Simulation summary

Within HSE06 on r²SCAN geometries, the perfect screw dislocation in BP in F-43m (Burgers vector 1/2⟨110⟩, line along ⟨110⟩, core structure: shuffle set, in the middle of a six-membered ring, dipole array with cores 16 Å apart) (remark: not checked against measurements) is found to have an E/L (core + elastic) of 2.013 eV/Å. The perfect a/2⟨110⟩ edge dislocation with a ⟨110⟩ line on {001} in gallium(III) antimonide in F4̄3m, No. 216 (Burgers vector 1/2⟨110⟩, line along ⟨110⟩, glide plane (001), core structure: 5/7 ring, dipole array with cores 22 Å apart) was studied in dielectric-dependent r²SCAN hybrid on r²SCAN geometries (remark: not checked against measurements; the cell has little or no gap, so it may not be converged; an electronic state is unsure; the crystal between the cell's cores is strongly sheared), where its mean line energy of the Ga and Sb cores, including core and elastic contributions equals 0.861 eV/Å. The vacancy-type Frank partial dislocation in cadmium(II) telluride in F4̄3m, No. 216 (b = 1/3⟨111⟩, ξ = ⟨110⟩, SF plane (111), best core geometry from the search, dipole configuration under periodic boundary conditions, core spacing 22 Å) was studied in HSE06 on r²SCAN geometries (remark: not checked against measurements; a split core, whose energy depends on the cell), where its total energy per unit length of dislocation line, E_core + Eel + ESF, Cd/Te core average equals 0.568 eV/Å. The non-dissociated 60° dislocation in gallium monoarsenide in F4̄3m, No. 216 (Burgers vector 1/2⟨110⟩, line along ⟨110⟩, glide plane (111), core structure: glide set, with a 5/7 ring and a single period, dipole array with cores 20 Å apart) was studied in dielectric-dependent r²SCAN hybrid on r²SCAN geometries (remark: not checked against measurements), where its mean line energy of the As and Ga cores, including core and elastic contributions equals 0.985 eV/Å. The non-dissociated 60° dislocation in zinc monoselenide in F4̄3m, No. 216 (Burgers vector 1/2⟨110⟩, line along ⟨110⟩, glide plane (111), core structure: glide set, with a 5/7 ring and a single period, dipole array with cores 20 Å apart) was studied in dielectric-dependent r²SCAN hybrid on r²SCAN geometries (remark: not checked against measurements), where its mean line energy of the Se and Zn cores, including core and elastic contributions equals 0.958 eV/Å. Within r2SCAN, the perfect a/2⟨110⟩ edge dislocation with a ⟨110⟩ line on {001} in zinc monosulfide in F4̄3m, No. 216 (slip vector 1/2⟨110⟩ on (001), dislocation line ∥ ⟨110⟩, minimum-energy core of those found, 19 Å between the two cores of the dipole) (remark: not checked against measurements; the crystal between the cell's cores is strongly sheared) is found to have a mean line energy of the S and Zn cores, including core and elastic contributions of 1.174 eV/Å, a Kb²/4π of 0.406 eV/Å and an excess volume per unit length, mean of the S and Zn cores of 3.4 Å³/Å.